crystal & space group & functional & result \\
\hline
Fe3Rh12Cu & P4/mmm & r²SCAN & magnetic moment 0.00 μB/atom \\
C2HN3PbS & Pbca & r²SCAN+rVV10 & energy above hull 239 meV/atom; cohesive energy 4.80 eV/atom; density 4.21 g/cm³; formation energy with spin-orbit coupling 0.022 eV/atom \\
rutile iron difluoride & P4_2/mnm & GW (G0W0@r²SCAN) & calculated least direct gap 4.33 eV; calculated band gap with spin-orbit coupling 4.09 eV; quasiparticle weight at valence top 0.71; quasiparticle weight at conduction bottom 0.83 \\
Ba2ScHfS6 & Fm-3m & r²SCAN+rVV10 & permittivity at 633 nm (ε1) 7.8; permittivity at 633 nm (ε2) 0.98 \\
Ti3Fe2Pd2As4 (titanium iron palladium arsenide) & Pm & r²SCAN & magnetic moment 0.37 μB/atom \\
intermetallic Sr2Ag2Sn & P4/mbm & r²SCAN & field gradient Vzz (Sn) 3.30 ×10²¹ V/m²; field gradient's asymmetry (Sn) 0.00 \\
intermetallic Y3Co & C2/m & r²SCAN & nearest neighbours (Y–Co) 2.82 Å \\
Ba4SrU3O12 (barium strontium uranium oxide) & C2 & r²SCAN+U & electrons per atom (filled shells, Ba 5p) 5.9; band centre from the valence band top (filled shells, Ba 5p) -13.84 eV; electrons per atom (filled shells, U 6d) 1.6; band centre from the valence band top (filled shells, U 6d) -5.30 eV; electrons per atom (filled shells, U 5f) 2.7; band centre from the valence band top (filled shells, U 5f) -2.58 eV \\
BaPd4Ga4 & I4/m & r²SCAN & states at the Fermi level 0.30 per eV per atom \\
intermetallic Zr5CoAu2 & Pbam & r²SCAN & volume 20.3 Å³/atom \\
intermetallic La2Mg16Sn & R3m & r²SCAN & field gradient Vzz (Sn) -12.0 ×10²¹ V/m²; field gradient's asymmetry (Sn) 0.00 \\
C11H8N2OPbS & P-1 & r²SCAN+rVV10 shifted to the HSE06 gap & refractive index at 589 nm (at 35° from c) 1.78; refractive index at 589 nm (at 28° from b) 2.11; refractive index at 589 nm (at 52° from a) 2.33 \\
intermetallic Mg6In5Ga & Cmmm & r²SCAN & electrons per atom (filled shells, Ga 4p) 2.8; band centre from the Fermi level (filled shells, Ga 4p) -2.89 eV \\
HgAlSe2 & I4/mcm & r²SCAN+rVV10 & formation energy -0.62 eV/atom \\
W2MoAl4Ge2 & C2 & r²SCAN & field gradient Vzz (W) -11.5 ×10²¹ V/m²; field gradient's asymmetry (W) 0.41; field gradient Vzz (Mo) -7.63 ×10²¹ V/m²; field gradient's asymmetry (Mo) 0.48; quadrupole coupling size (Mo) 4.06 MHz; highest NQR line (Mo) 1.17 MHz \\
barium indium oxide & I-42m & r²SCAN & elastic constant (C11) 153 GPa; elastic constant (C12) 59.0 GPa; elastic constant (C13) 84.4 GPa; elastic constant (C33) 117 GPa; elastic constant (C44) 39.0 GPa; elastic constant (C66) 35.6 GPa \\